Simulation summary

Y-doped polar orthorhombic HfO2 (Pca2₁) with Y on 12.5% of cation sites and charge-compensating vacancies on 3.12% of O sites, film orientation (001), biaxial strain +2%, alloy model: one Hf28Y4O62 SQS, domain state: single, tensor axes: 1 = long axis, 3 = P direction from the fluorite reference / GGA-PBEsol (remark: not checked against measurements) / piezoelectric constant d33,f of a clamped film (along its normal) -6.02 pm/V
Gd-doped polar orthorhombic HfO2 (Pca2₁) with Gd on 12.5% of cation sites and charge-compensating vacancies on 3.12% of O sites, film orientation (111), biaxial strain 0%, alloy model: one Hf28Gd4O62 SQS, domain state: single, tensor axes: 1 = long axis, 3 = P direction from the fluorite reference / r2SCAN meta-GGA (remark: not checked against measurements) / piezoelectric constant d33,f of a clamped film (along its normal) -1.00 pm/V